Calculated properties

formula; space group; case; theory; remark; result
molybdenum; Im-3m; S_Mo at the unstable stacking fault along the 1/2[11-1] slip path on (112); DFT (r2SCAN); -; "Q_Bader(S), site nearest the fault plane -1.11 e; distance between sulfur and its closest atom, for S on the site nearest the fault plane 2.434 Å; QTAIM charge of S at a site remote from the fault -1.05 e; shortest bond length of S in the bulk-like region away from the fault 2.594 Å; relaxation volume far from the fault -3.3 Å³"
indium gallium zinc oxide; P2/m; V_O-Sn_Ga complex, cation-ordered structure, O site coordinated by 1 Ga + 3 In, average distance 2.15 Å, total magnetic moment 0 μB for q = +3 and 1 μB for q = +2, metastable configuration for q = +2; DD-r²SCAN; "one charge is never the lowest (negative U); the pair isn't bound at some charges; one vibration describes it poorly; such values missed their lab check"; "Huang–Rhys factor S for relaxation in charge state +3 from the geometry of charge state +2 90; 1D effective phonon energy ħΩ, charge +3, +3/+2 CCD 15 meV; 1D effective phonon energy ħΩ, charge +2, +3/+2 CCD 20 meV; 0 K emission peak width (FWHM) for capture of a VBM hole by the +2 charge state 0.43 eV"
amorphous ternary oxide containing indium and zinc in a mole ratio of 1 to 2; -; "Zn atom (bonded to 4 O; 2.33 Å from the defect) at interstitial H (charge -1; as H on metal; nearest metals Zn at 1.6 Å, In at 2.0 Å, Zn at 2.3 Å, Zn at 2.8 Å and In at 3.3 Å)"; DFT (r2SCAN); "such values missed their lab check; a learned potential made the glass; usually not the lowest form at this charge"; "⁶⁷Zn quadrupole coupling constant (C_Q) -15.9 MHz; EFG tensor asymmetry 0.38"
splitting of the PF adsorbate into fluorine and phosphorus adatoms on the silicon-terminated (011) face of PtSi (unit-cell edges b < a < c); -; -; RPBE//rev-vdW-DF2; not checked against measurements; energy change of the surface reaction, each species adsorbed on its own -1.29 eV
alpha-cristobalite SiO2 (101) surface carrying 4.9 × 10¹⁴ single silanols/cm²; -; "band of the O-H stretch of weakly hydrogen-bonded OH bonded to Si (the lower in wavenumber of 2 such; one mode per cell) at the reacting site after the step O-H* + HfCl4 → O-HfCl3* + HCl, 1.6 nm² supercell"; DFT (PBEsol); the product may have lower forms; mean internuclear distance r of the bonds taking part in the stretch 0.985 Å
Rh(acac)(CO)2* → Rh(CO)2* + acac* on Rh(211); -; acac: acetylacetonate; r²SCAN+rVV10//rev-vdW-DF2; "the same calculation in rev-vdW-DF2 missed its lab check; the slab's lower magnetic state isn't used"; "energy barrier for the surface reaction from the adsorbed initial state 0.34 eV; transition-state energy relative to the gas-phase reactant -4.43 eV"
dissociative attachment process e + RuO3F → O + RuO2F⁻ in the gas phase; -; -; ωB97M-V//ωB97X-D3(BJ); "not checked against measurements; unsure, as CCSD(T) disagrees"; thermochemical onset at 0 K -0.35 eV
Ce-doped t-Hf0.5Zr0.5O2 (P42/nmc, 37.5% Ce on cation sites); -; unstressed, disorder represented by a single Ce12Hf10Zr10O64 quasirandom cell; DFT-LDA; "not checked against measurements; the tetragonal cell is distorted, and is tetragonal only on average"; "pseudocubic short-axis length 5.157 Å; middle pseudocubic lattice parameter 5.173 Å; longest cell edge in the pseudocubic setting 5.176 Å"
amorphous oxide with a metal composition of In:Ga:Zn = 1:2:1; -; "O atom (bonded to 1 In, 2 Ga and 1 Zn; 3.32 Å from the defect) at interstitial H (charge -1; as a hydroxyl; nearest metals Ga at 2.5 Å, Ga at 2.6 Å, Ga at 2.6 Å, Ga at 2.6 Å and In at 2.6 Å)"; DFT (r2SCAN); "not checked against measurements; a learned potential made the glass; metals trap two of the electrons, and in HSE06 such forms are almost never as stable as charge +1; without the cell's charged background, about 0.2 eV higher per unit of positive charge; with the core hole its sign may differ"; "O 1s binding energy shift in the initial-state approximation, relative to the O mean in the pristine film -0.04 eV; initial-state ΔBE(O 1s) vs. the same atom without the defect -0.16 eV"
Cl-terminated Si(001)-(2×1) under −3.0% in-plane strain; -; reaction SiCl2(g) + Cl* → SiCl3* (insertion in a surface bond) at a surface Si atom, surface cell area 2.22 nm²; RPBE//r²SCAN+rVV10; not checked against measurements; "adsorption energy prior to reaction, negative for binding 0.14 eV; reaction energy with the separated reactants as the zero of energy, to the product 0.00 eV"
subsurface interstitial F under the Ni/Si-terminated NiSi(111) surface; -; axes b < a < c, the most weakly bound atom of an adsorbed layer of 5.2 F atoms/nm² (4 per cell), with the others left on the surface, most stable site up to 2.15 Å deep; RPBE on rescaled rev-vdW-DF2 geometries; "the same calculation in rev-vdW-DF2 missed its lab check on pure metals; metastable, as a structure with another adatom moved lies lower"; E_rel with respect to F_ads 4.03 eV
H interstitial in 1:3:2 (In:Ga:Zn) amorphous In-Ga-Zn oxide; -; 168-atom model no. 3, E_F = E_CBM, chemical potential from ½H2; hybrid DFT (HSE06); "a learned potential made the glass; not checked against measurements"; "formation energy at the most stable site in charge state +1 -1.03 eV; energy of formation at the most favourable site (charge -1, only the hydride included at -1) 0.69 eV; formation energy E_f at the most favorable site for OH with two neighboring trapped electrons at charge -1 0.09 eV"
HfO2 (amorphous, surface OH: 6.7 nm⁻²); -; "band of the torsion of OH bonded to Hf (the lower in wavenumber of 2 such; one mode per cell), 1.2 nm² supercell"; r²SCAN+rVV10; "such values missed their lab check in r2SCAN+rVV10; one small patch, and a learned potential made the glass; less sure, as it couples to atoms that were held"; harmonic wavenumber 382 1/cm
isolated neutral Al–Zr atom pair; -; lowest-energy electronic solution found, vs. two non-interacting atoms; scalar-relativistic ωB97M-V; not checked against measurements; "interaction energy at a separation of 1.8 Å 3.304 eV; interaction energy at a separation of 2 Å 0.795 eV; interaction energy at a separation of 2.2 Å -0.419 eV; interaction energy at a separation of 2.4 Å -1.149 eV"
substitutional N on the Se site of freestanding single-layer Janus WSSe (2H phase); -; -; rev-vdW-DF2; not checked against measurements; formation energy of the neutral defect relative to gas-phase N2 and solid Se 0.90 eV
SiO2/Si0.75Ge0.25(001) interface with the Si0.75Ge0.25 strained to Si; -; Si dangling bond (backed by two Si and one Ge, a centre of the Pb family) near the interface, 0.9 Å into the Si0.75Ge0.25 from interface 1, total charge 0, reaction: Si• + NH3 → Si-NH2 + H; r²SCAN+rVV10 + transition-state theory with a kT/h prefactor; "one path at one site in one model; the bonds that change differ from those named; the released atom ends up bonded, not free; may include a change elsewhere in the stack; the products have a lower arrangement; not checked against measurements"; "log10 of the ZPE-corrected reverse rate constant in s⁻¹ at 125 °C 7.3; log10 of the ZPE-corrected reverse rate constant in s⁻¹ at 400 °C 9.8"
zeta-niobia; -; Al_Nb, atoms exchanged with reservoirs of the pure elements; rev-vdW-DF2 with HSE06 band edges; not checked against measurements; "E_form (E_F at midgap) 2.50 eV; stable charge state q at midgap E_F -2 e"
short-circuited Ir(111)/wurtzite ZnO(0001)/Ir(111) capacitor; -; 8 cation layers thick, fcc Ir strained to match the film, abrupt interfaces, single domain, layers numbered along the polarization direction; r²SCAN+rVV10; not checked against measurements; "N(E_F) in cation plane 7 0.014 per eV per cation; N(E_F) in cation plane 8 0.069 per eV per cation"
WH2Cp2 adsorbed on W(110); -; -; RPBE//rev-vdW-DF2; "the same calculation in rev-vdW-DF2 missed its lab check; some starts fell apart, so it may be short-lived"; "binding energy to the surface (negative if bound) -2.82 eV; formation energy referenced to solid W and gas-phase CH4 and H2 10.68 eV"
4H-SiC; P63mc; Mg on Si's site next to interstitial C, 4H polytype, charge 0, on the Si site with 4 C at 1.88 to 1.89 Å and the C site with 4 Si at 1.88 to 1.90 Å; DFT (r2SCAN); such values missed their lab check; "initial-state C 1s core-level shift (CLS, binding-energy scale) from pristine bulk for one atom in the shell 2.6 Å from the defect center, higher in value of the shell's 2 site classes -1.03 eV; initial-state C 1s BE shift vs. pristine bulk (one atom, 2.9 Å from defect center) 0.07 eV; initial-state Si 2p BE shift vs. pristine bulk (one atom, 3.1 Å from defect center) 0.24 eV; initial-state C 1s BE shift vs. pristine bulk (one atom, 3.1 Å from defect center) 0.08 eV; initial-state Si 2p BE shift vs. pristine bulk (one atom, 3.6 Å from defect center) -0.26 eV; initial-state C 1s BE shift vs. pristine bulk (one atom, 3.7 Å from defect center) 0.14 eV"
gaseous SnH3(NCO)⁺; -; doublet, cation of: trihydrido(isocyanato)tin; ωB97X-D3(BJ); -; "zero-point energy 0.867 eV; lowest harmonic vibrational wavenumber 35 1/cm; harmonic wavenumber of the highest-frequency mode 2093 1/cm"
Si0.5Ge0.5(001)-(2×1), H-covered; -; reaction H* + H* → H2(g) (recombinative desorption) at the two atoms of one dimer (Si-H and Si-H), surface cell area 2.46 nm²; RPBE//r²SCAN+rVV10; "not checked against measurements; one random arrangement of the alloy"; "reaction energy with products at infinite separation 1.75 eV; reaction energy to the adsorbed products, before desorption 1.76 eV; desorption energy of the volatile product -0.01 eV"
freestanding 2H-phase MoSe2 monolayer with two neighboring Se vacancies in the same Se plane; -; -; r²SCAN+rVV10; -; most stable charge state for E_F at midgap 0.00 e
Al on Hf's site in a stack of amorphous HfO2 and amorphous SiO2 between TiN(001) electrodes with 1.7 more O per nm²; -; 11.1 Å from the electrode's outer plane at interface 1 (with the amorphous HfO2) and 1.1 Å from the boundary between the oxides, in the amorphous HfO2, at a site bonded to 6 O, 8.6×10¹³ per cm²; hybrid DFT (HSE06); one site in one model; "defect charge state q at the Fermi level of the electrode -1 e; electron transfer to the electrode from the defect (QTAIM/Bader), number of electrons -0.42; nearest-neighbour distance of the Al atom (Al–O) 1.74 Å; Q_Bader(Al) 2.59 e"